{"compound": "TiGeSi", "space_group": "C2/c", "method": "BLYP", "electronic DOS in a window of about ±0.2 eV centered on the Fermi energy [states/eV per atom]": 0.379}
{"compound": "FeB-type thorium monosilicide", "method": "r2SCAN+SOC", "electronic DOS in a window of about ±0.2 eV centered on the Fermi energy [states/eV per atom]": 0.550}
{"compound": "iron platinum", "space_group": "Pm-3m", "method": "revPBE", "remark": "not the ground state", "electronic DOS in a window of about ±0.2 eV centered on the Fermi energy [states/eV per atom]": 1.294, "average Fermi velocity [10⁵ m/s]": 3.291, "spin polarization P close to the Fermi level [%]": -79.73, "largest atomic spin magnetic moment [μ_B]": 3.030, "measured": "FePt (CuAuI type, P4/mmm): ordered moment = 2.8 μB (for Fe, 300 K, ordered, moment parallel to c, neutron diffraction)"}
{"compound": "LaZrGa2Pb2", "space_group": "Amm2", "method": "PBEsol", "electronic DOS in a window of about ±0.2 eV centered on the Fermi energy [states/eV per atom]": 0.646}
{"compound": "NaCl-type yttrium antimonide", "system": "4 GPa", "method": "LAK", "electronic DOS in a window of about ±0.2 eV centered on the Fermi energy [states/eV per atom]": 0.116}
{"compound": "NbSe2", "system": "sheet, -1.2% uniaxial strain in its plane, at right angles to a shortest lattice vector", "method": "rSCAN", "electronic DOS in a window of about ±0.2 eV centered on the Fermi energy [states/eV per atom]": 0.848}
{"compound": "CaHfNi4Si4", "space_group": "C2/m", "method": "PW91", "electronic DOS in a window of about ±0.2 eV centered on the Fermi energy [states/eV per atom]": 0.608}
{"compound": "AgW3", "space_group": "Pm-3m", "method": "PBE", "electronic DOS in a window of about ±0.2 eV centered on the Fermi energy [states/eV per atom]": 0.556, "average Fermi velocity [10⁵ m/s]": 6.191, "unscreened plasma energy averaged over polarisation directions [eV]": 6.234, "ρ_0λ averaged over transport directions [10⁻¹⁶ Ω m²]": 8.463}
{"compound": "MoReSe4", "space_group": "P-6m2", "system": "4.5 GPa", "method": "PBE+D3(BJ)", "electronic DOS in a window of about ±0.2 eV centered on the Fermi energy [states/eV per atom]": 0.479}
{"compound": "MgPbS2", "space_group": "P-6m2", "method": "PBE", "remark": "doubtful", "electronic DOS in a window of about ±0.2 eV centered on the Fermi energy [states/eV per atom]": 0.151}
{"compound": "BC2Na2Tl", "space_group": "P-6m2", "method": "r2SCAN", "electronic DOS in a window of about ±0.2 eV centered on the Fermi energy [states/eV per atom]": 0.239}
{"compound": "CGe5Sn2", "space_group": "R3m", "method": "LDA", "electronic DOS in a window of about ±0.2 eV centered on the Fermi energy [states/eV per atom]": 0.084, "isotropic shear modulus μ (Hill approximation) [GPa]": 49.85, "Young's modulus E in the Hill approximation [GPa]": 122.6, "stiffness matrix element C11 [GPa]": 143.9, "stiffness matrix element C12 [GPa]": 43.47, "stiffness matrix element C13 [GPa]": 33.28}
{"compound": "Cl2CsITi", "space_group": "P4/mmm", "method": "r2SCAN", "electronic DOS in a window of about ±0.2 eV centered on the Fermi energy [states/eV per atom]": 0.277, "spin polarization P close to the Fermi level [%]": 100, "largest atomic spin magnetic moment [μ_B]": 1.548}
{"compound": "niobium monosulfide", "space_group": "P-6m2", "method": "r2SCAN", "electronic DOS in a window of about ±0.2 eV centered on the Fermi energy [states/eV per atom]": 0.599, "average Fermi velocity [10⁵ m/s]": 5.780}
{"compound": "HfN2W", "space_group": "P-6m2", "system": "+2% (10-10) biaxial strain", "method": "LDA", "electronic DOS in a window of about ±0.2 eV centered on the Fermi energy [states/eV per atom]": 0.155, "average Fermi velocity [10⁵ m/s]": 3.202, "E_strained − E_unstrained [meV/atom]": 17.89, "mean in-plane stress σ_∥ (positive = tensile) [GPa]": 13.05}
{"compound": "dhcp Pd", "space_group": "P63/mmc", "method": "PBEsol", "electronic DOS in a window of about ±0.2 eV centered on the Fermi energy [states/eV per atom]": 2.165, "average Fermi velocity [10⁵ m/s]": 2.377}
{"compound": "H2Pd2Th", "space_group": "P6/mmm", "method": "PBEsol", "electronic DOS in a window of about ±0.2 eV centered on the Fermi energy [states/eV per atom]": 0.440}
{"compound": "FeIr3", "space_group": "Pm-3m", "method": "PBE", "remark": "not the ground state", "electronic DOS in a window of about ±0.2 eV centered on the Fermi energy [states/eV per atom]": 1.235, "average Fermi velocity [10⁵ m/s]": 2.971, "spin polarization P close to the Fermi level [%]": 33.94, "largest atomic spin magnetic moment [μ_B]": 2.736}
{"compound": "PdSi4Ti3", "space_group": "Pm", "system": "+2% (001) biaxial strain", "method": "PBEsol+SOC", "electronic DOS in a window of about ±0.2 eV centered on the Fermi energy [states/eV per atom]": 0.675}
{"compound": "Al2B2N3Sb", "space_group": "P-6m2", "method": "optB88-vdW", "electronic DOS in a window of about ±0.2 eV centered on the Fermi energy [states/eV per atom]": 0.504}
{"compound": "Bi3Ga5P2", "space_group": "Imm2", "system": "-4.5% (100) biaxial strain, out-of-plane dimension fixed", "method": "WC", "remark": "doubtful: the k-mesh, or the interpolation on it, may be too coarse", "electronic DOS in a window of about ±0.2 eV centered on the Fermi energy [states/eV per atom]": 0.059}
{"compound": "RuSi2", "space_group": "Fm-3m", "method": "r2SCAN+rVV10", "electronic DOS in a window of about ±0.2 eV centered on the Fermi energy [states/eV per atom]": 0.690, "average Fermi velocity [10⁵ m/s]": 6.033}
{"compound": "GeInPd4", "space_group": "P-6m2", "method": "PBEsol", "electronic DOS in a window of about ±0.2 eV centered on the Fermi energy [states/eV per atom]": 0.458}
{"compound": "Se4VW", "space_group": "P-6m2", "system": "uniaxial strain ε = -2.25% along [1-100]", "method": "PBE+D3(BJ)", "electronic DOS in a window of about ±0.2 eV centered on the Fermi energy [states/eV per atom]": 0.268, "spin polarization P close to the Fermi level [%]": -22.58, "largest atomic spin magnetic moment [μ_B]": 0.820, "E_strained − E_unstrained [meV/atom]": 5.288, "uniaxial stress σ (positive in tension) [GPa]": -3.801}